First-principles data

According to rev-vdW-DF2, MnFeP2S6 [C2] (+1.5% uniaxial strain along [010]) has a volume of 19.1 Å³ per atom.
At the DFT (PBE) level, Fe2PtNi [C2/m] shows a lattice constant a of 8.692 Å, a lattice constant b of 2.675 Å, a lattice constant c of 4.469 Å, a density of 11.89 g/cm³, a mean distance to the nearest neighbour of 2.553 Å and a β of the conventional cell of 100.9 °.